First-principles data

PBE+U predicts that orthorhombic VAg3F8 (Cmcm, No. 63) has a net moment of 0.00 μB/atom.